AM05 run on hexagonal RbPbGeO3F [P-6m2] (remark: doubtful: it includes the strain energy of another functional's geometry) finished: formation energy from the elements = -1.53 eV atom⁻¹
HSE06 hybrid DFT run on rhombohedral Y5As [R-3m] finished: formation energy from the elements = -0.49 eV atom⁻¹